orthorhombic ordered Ga₀.₂Al₀.₈N in Imm2, no. 44
functional: DFT-PBEsol
lowest optical phonon at the zone centre (negative if imaginary): 154.1 cm⁻¹
mean electronic relative permittivity: 4.861
mean lattice thermal conductivity at 300 K: 100.7 W/(m K)
mean lattice thermal conductivity at 300 K with a single isotope of each element: 103.8 W/(m K)
long-wavelength refractive index (mean over directions): 2.205

rhombohedral Ag1 Bi2 Sc3 Se8 in R3m, no. 160
functional: MACE-MPA-0 (machine-learned potential)
remark: without LO-TO splitting
top optical phonon: 238 cm-1

trigonal Bi1 K1 S2 in P3̄m1, no. 164
functional: DFT-HSE06
lattice constant a: 4.088 Å
lattice constant c: 7.613 Å
density: 4.705 g/cm³
mean distance to the nearest neighbour: 2.942 Å

monoclinic Ga2 O7 Si2 in C2/m, no. 12
functional: TASK
hole mass (harmonic mean over directions): 1.785 m_e

Mg3Hg3Zn2O8 in P4mm, on the lattice of Mg3Cd3Zn2O8
functional: DFT-r2SCAN
density of states within about 0.4 eV of the Fermi level: 0.064 states/eV per atom

orthorhombic Mg1 Sc2 Zr1 in Pmmm, no. 47
functional: DFT-r2SCAN
volume: 23.8 Å³/atom

monoclinic Ag3 Al1 Ga2 O6 in C2/m, no. 12, +2% uniaxial strain along [001], other dimensions held
functional: DFT-PBEsol
remark: doubtful
mean electronic relative permittivity: 6.303
long-wavelength refractive index (mean over directions): 2.511

monoclinic ordered In₀.₅Ga₀.₅SeI in Cm, no. 8, +0.75% biaxial strain in the (010) plane
functional: r2SCAN+D3(BJ)
calculated band gap: 1.51 eV

Cr4PtGaS8 in F-43m
functional: DFT-r2SCAN
net moment: 0.80 μB/atom

orthorhombic ordered Ga₀.₂Sc₀.₆In₀.₂N in Imm2, no. 44
functional: DFT-r2SCAN
volume: 11.3 Å³/atom

tetragonal Co1 Cu2 Se4 Si1 in I4̄2m, no. 121
functional: DFT-HSE06
remark: not the ground state
net moment: 0.38 μB/atom

orthorhombic Ga1 P1 Sc2 in Cmcm, no. 63
functional: r2SCAN+SOC
remark: doubtful: it includes the strain energy of another functional's geometry
energy of formation: -1.20 eV/atom